Computed values

| Formula | Case | Method | Remark | Result |
|---|---|---|---|---|
| SiO$_2$/strained-Si$_{0.75}$Ge$_{0.25}$(110) (in-plane lattice constant of Si) | Si dangling bond (backed by three O) with P in place of the Si (charge 0; 4.3 Å into the amorphous SiO2 from the interface; nearest its centre are P at 0.0 Å, O at 1.6 Å and O at 1.6 Å) in a stack | PBEsol on HSE06 geometries | atoms' shifts narrowly missed their lab check; one small model of the interface | mean defect-induced chemical shift of the oxygen 1s binding energy (initial state, 3 atoms at 1.6 Å from the defect centre) 0.26 eV; defect-induced initial-state Si 2p core-level shift for one atom 2.9 Å from the defect center 0.10 eV; mean defect-induced chemical shift of the silicon 2p binding energy (initial state, 2 atoms at 3.1 Å from the defect centre) 0.10 eV; defect-induced initial-state O 1s core-level shift for one atom 3.2 Å from the defect center 0.01 eV; defect-induced initial-state O 1s core-level shift for one atom 3.5 Å from the defect center 0.07 eV; mean defect-induced chemical shift of the oxygen 1s binding energy (initial state, 2 atoms at 3.7 Å from the defect centre) -0.03 eV |
| Al$_2$O$_3$/Al$_{0.25}$Ga$_{0.75}$N(0001) | N dangling bond (backed by three Ga) (charge -1; 1.0 Å into the Al0.25Ga0.75N from the interface at the N face (000-1) of Al0.25Ga0.75N; nearest its centre are N at 0.0 Å, Ga at 1.9 Å and Ga at 1.9 Å) in a stack | PBEsol on HSE06 geometries | atoms' shifts narrowly missed their lab check; one small model of the interface; the glass has partly ordered | defect-induced initial-state O 1s core-level shift for one atom 3.5 Å from the defect center -0.38 eV; defect-induced initial-state O 1s core-level shift for one atom 3.6 Å from the defect center -0.41 eV |
| HfO$_2$ on In$_3$GaZn$_2$O$_8$ (both amorphous) | O vacancy (charge +2; 0.1 Å into the amorphous HfO2 from the interface; nearest its centre are O at 1.0 Å, Hf at 2.2 Å and Hf at 2.3 Å) in a stack | PBEsol on HSE06 geometries | atoms' shifts narrowly missed their lab check; one small model of the interface; includes a wider rearrangement of the stack; atoms move off their sites | defect-induced initial-state O 1s core-level shift for one atom 3.5 Å from the defect center 0.19 eV; defect-induced initial-state In 3d core-level shift for one atom 3.5 Å from the defect center 0.23 eV; defect-induced initial-state O 1s core-level shift for one atom 3.6 Å from the defect center 0.36 eV; defect-induced initial-state O 1s core-level shift for one atom 3.7 Å from the defect center 0.19 eV |
| HfO2/SiO2 on Si(110) | O vacancy (charge 0; 1.5 Å into the amorphous HfO2 from the SiO2/HfO2 interface nearest the channel's upper face; nearest its centre are Hf at 1.9 Å, Hf at 2.0 Å and Hf at 2.0 Å) in a stack | PBEsol on HSE06 geometries | atoms' shifts narrowly missed their lab check; one small model of the interface | defect-induced O 1s XPS binding energy shift in the initial-state approximation for an atom located 2.6 Å from the center of the defect, ranked 2nd of the 3 types there in descending order of value 0.04 eV; initial-state O 1s core-electron binding energy shift (ΔCEBE) induced by the defect on one atom lying 2.6 Å from its centre, the highest in value of 3 classes at that radius 0.23 eV; defect-induced initial-state O 1s core-level shift for one atom 2.7 Å from the defect center 0.09 eV; defect-induced initial-state O 1s core-level shift for one atom 2.8 Å from the defect center 0.17 eV; defect-induced initial-state O 1s core-level shift for one atom 2.9 Å from the defect center 0.14 eV; defect-induced initial-state O 1s core-level shift for one atom 3.2 Å from the defect center -0.01 eV |
| SiO2 on Si(001) | Si dangling bond (backed by three O) with added Br (charge 0; 2.9 Å into the amorphous SiO2 from the interface; nearest its centre are Br at 1.1 Å, Si at 1.1 Å and O at 2.2 Å) in a stack | PBEsol on HSE06 geometries | atoms' shifts narrowly missed their lab check; one small model of the interface | defect-induced initial-state O 1s core-level shift for one atom 4.7 Å from the defect center 0.06 eV |
| amorphous HfO2 on monolayer MoS2 | O dangling bond (backed by two Hf) (charge 0; spin moment 1 μB; 1.2 Å into the amorphous HfO2 from the interface; nearest its centre are O at 0.0 Å, Hf at 2.1 Å and Hf at 2.2 Å) in a stack | PBEsol on HSE06+D3(BJ) geometries | atoms' shifts narrowly missed their lab check; one small model of the interface | defect-induced initial-state O 1s core-level shift for one atom 0.0 Å from the defect center 0.00 eV; defect-induced initial-state Hf 4f core-level shift for one atom 2.1 Å from the defect center -0.17 eV; defect-induced initial-state Hf 4f core-level shift for one atom 2.2 Å from the defect center -0.11 eV; defect-induced initial-state O 1s core-level shift for one atom 2.5 Å from the defect center 0.28 eV; defect-induced ΔE$_B$(O 1s) (initial state, averaged over 2 atoms 2.7 Å from the defect center, lower of 2 distinct values there) -0.14 eV; defect-induced O 1s core-level binding energy shift (initial-state approximation, single atom at 2.7 Å from the defect centre, higher-valued of 2 groups there) 0.15 eV |
| HfO$_2$/SiO$_2$ on Si$_{0.75}$Ge$_{0.25}$(001) pseudomorphically strained to Si | Si vacancy (charge -1; spin moment 1 μB; 1.7 Å into the Si0.75Ge0.25 from the Si0.75Ge0.25/SiO2 interface at the channel's upper face; nearest its centre are O at 1.3 Å, Si at 2.1 Å and Ge at 2.2 Å) in a stack | PBEsol on HSE06 geometries | atoms' shifts narrowly missed their lab check; one small model of the interface; the alloy is an ordered stand-in; atoms move off their sites | defect-induced initial-state O 1s core-level shift for one atom 1.3 Å from the defect center -0.22 eV; defect-induced initial-state Si 2p core-level shift for one atom 2.1 Å from the defect center 0.41 eV; defect-induced initial-state Ge 2p core-level shift for one atom 2.2 Å from the defect center -0.65 eV; initial-state Si 2p BE shift due to the defect for the atom with the lower of 2 distinct values 2.3 Å from its center -0.40 eV; defect-induced Si 2p core-level binding energy shift (initial-state approximation, single atom at 2.3 Å from the defect centre, higher-valued of 2 groups there) 0.24 eV; mean defect-induced chemical shift of the oxygen 1s binding energy (initial state, 2 atoms at 3.3 Å from the defect centre) -0.27 eV |
| HfO$_2$ on InGaZnO$_4$ (both amorphous) | O vacancy with added F (charge +1; 0.9 Å into the amorphous InGaZnO4 from the interface; nearest its centre are F at 0.0 Å, In at 2.1 Å and Zn at 2.1 Å) in a stack | PBEsol on HSE06 geometries | atoms' shifts narrowly missed their lab check; one small model of the interface; includes a wider rearrangement of the stack | defect-induced O 1s XPS binding energy shift in the initial-state approximation for an atom located 2.9 Å from the center of the defect, ranked 2nd of the 3 types there in descending order of value 0.22 eV; initial-state O 1s core-electron binding energy shift (ΔCEBE) induced by the defect on one atom lying 2.9 Å from its centre, the highest in value of 3 classes at that radius 0.72 eV; initial-state O 1s BE shift due to the defect for the atom with the lower of 2 distinct values 3.3 Å from its center -0.25 eV; defect-induced O 1s core-level binding energy shift (initial-state approximation, single atom at 3.3 Å from the defect centre, higher-valued of 2 groups there) -0.10 eV; defect-induced initial-state In 3d core-level shift for one atom 3.3 Å from the defect center -0.33 eV; defect-induced initial-state Zn 2p core-level shift for one atom 3.4 Å from the defect center -0.09 eV |
| SiO$_2$-covered 4H-SiC(1$\bar{1}$00) | interstitial C (charge -1; spin moment 1 μB; 1.1 Å into the amorphous SiO2 from the interface; nearest its centre are C at 0.0 Å, O at 1.2 Å and C at 1.5 Å) in a stack | PBEsol on HSE06 geometries | atoms' shifts narrowly missed their lab check; one small model of the interface; includes a wider rearrangement of the stack; atoms move off their sites | defect-induced initial-state O 1s core-level shift for one atom 1.2 Å from the defect center -0.05 eV; defect-induced initial-state C 1s core-level shift for one atom 1.5 Å from the defect center -1.18 eV; defect-induced initial-state O 1s core-level shift for one atom 2.7 Å from the defect center -0.15 eV; defect-induced ΔE$_B$(Si 2p) (initial state, averaged over 2 atoms 2.7 Å from the defect center, lower of 2 distinct values there) -0.29 eV; defect-induced Si 2p core-level binding energy shift (initial-state approximation, single atom at 2.7 Å from the defect centre, higher-valued of 2 groups there) -0.12 eV; defect-induced initial-state O 1s core-level shift for one atom 2.8 Å from the defect center -0.28 eV |
| amorphous Al2O3 on amorphous In3GaZn2O8 | O vacancy with added N (charge -1; 6.8 Å into the amorphous In3GaZn2O8 from the interface; nearest its centre are N at 0.0 Å, In at 2.1 Å and In at 2.1 Å) in a stack | PBEsol on HSE06 geometries | atoms' shifts narrowly missed their lab check; one small model of the interface; includes a wider rearrangement of the stack | defect-induced initial-state O 1s core-level shift for one atom 3.4 Å from the defect center -0.13 eV; defect-induced initial-state Zn 2p core-level shift for one atom 3.5 Å from the defect center -0.38 eV; defect-induced initial-state Zn 2p core-level shift for one atom 3.6 Å from the defect center 0.00 eV |
| Al$_2$O$_3$ on In$_{0.5}$Ga$_{0.5}$As(001) with As termination | interstitial H (charge +1; 0.3 Å into the amorphous Al2O3 from the interface; nearest its centre are H at 0.0 Å, O at 1.0 Å and H at 2.2 Å) in a stack | PBEsol on HSE06 geometries | atoms' shifts narrowly missed their lab check; one small model of the interface; the alloy is an ordered stand-in; includes a wider rearrangement of the stack | defect-induced O 1s core-level binding energy shift (initial-state approximation, single atom at 3.3 Å from the defect centre, higher-valued of 2 groups there) 0.39 eV; defect-induced initial-state Al 2p core-level shift for one atom 3.4 Å from the defect center -0.19 eV; initial-state O 1s BE shift due to the defect for the atom with the lower of 2 distinct values 3.4 Å from its center 0.37 eV; defect-induced O 1s core-level binding energy shift (initial-state approximation, single atom at 3.4 Å from the defect centre, higher-valued of 2 groups there) 0.72 eV; initial-state O 1s BE shift due to the defect for the atom with the lower of 2 distinct values 3.5 Å from its center 0.17 eV; defect-induced O 1s core-level binding energy shift (initial-state approximation, single atom at 3.5 Å from the defect centre, higher-valued of 2 groups there) 0.51 eV |